Computed values

We ran r²SCAN+U on orthorhombic Cr₂O₃F [Pmn2₁] (remark: the magnetic order is undecided) and found that its largest atomic moment is 2.26 μB, its magnetisation is 0.97 T, its size of the spin polarisation at Fermi level is 100 % and its lead of parallel spins over the best other order is 1 meV per magnetic atom. We ran r2SCAN on KCr2OsO6 [C2221] (remark: the magnetic order is undecided) and found that its largest atomic moment is 2.37 μB, its magnetisation is 0.24 T and its lead of parallel spins over the best other order is -76 meV per magnetic atom. When hexagonal MnNiGe [P-62m] is calculated with r2SCAN (remark: the magnetic order is undecided), the largest atomic moment is 3.64 μB, the magnetisation is 1.04 T, the size of the spin polarisation at Fermi level is 13 % and the lead of parallel spins over the best other order is 2 meV per magnetic atom. We ran vdW-DF-cx on rhombohedral TlOsO₃ [R-3] and found that its largest atomic moment is 0.68 μB, its magnetisation is 0.00 T and its lead of parallel spins over the best other order is -20 meV per magnetic atom. When BaCr2P2 [I4/mmm] is calculated with r²SCAN+rVV10, the largest atomic moment is 2.75 μB, the magnetisation is 0.00 T, the size of the spin polarisation at Fermi level is 0.0 % and the lead of parallel spins over the best other order is -126 meV per magnetic atom. We ran r2SCAN on monoclinic LiNd₂OsO₆ [P2₁/c] (remark: 4f moments left out) and found that its largest atomic moment is 1.34 μB, its magnetisation is 0.00 T and its lead of parallel spins over the best other order is -20 meV per magnetic atom. We ran r2SCAN on orthorhombic AgTcO(PO₄) [Pna2₁] and found that its largest atomic moment is 1.61 μB and its magnetisation is 0.35 T. When rhombohedral Ag₂MnTeO₆ [R3] is calculated with r²SCAN+U, the largest atomic moment is 2.69 μB, the magnetisation is 0.27 T and the lead of parallel spins over the best other order is 1 meV per magnetic atom. We ran PBE on orthorhombic CaCoRu₂B₂ [Cmmm] and found that its largest atomic moment is 0.42 μB, its magnetisation is 0.00 T, its size of the spin polarisation at Fermi level is 0.0 % and its lead of parallel spins over the best other order is -2 meV per magnetic atom. When inverse spinel Mn2FeO4 [Imma] is calculated with r2SCAN, the largest atomic moment is 3.81 μB, the magnetisation is 0.00 T and the lead of parallel spins over the best other order is -190 meV per magnetic atom. In experiments on Mn2FeO4 (spinel), the saturation moment per atom is 0.221 μB. We ran r2SCAN on monoclinic Mn₆Co₆BP₅ [P2₁/m] and found that its largest atomic moment is 3.26 μB, its magnetisation is 1.21 T, its size of the spin polarisation at Fermi level is 50 % and its lead of parallel spins over the best other order is 63 meV per magnetic atom. We ran r2SCAN on orthorhombic K₂CoO₂ [Ibam] and found that its largest atomic moment is 2.31 μB, its magnetisation is 0.00 T and its lead of parallel spins over the best other order is -35 meV per magnetic atom.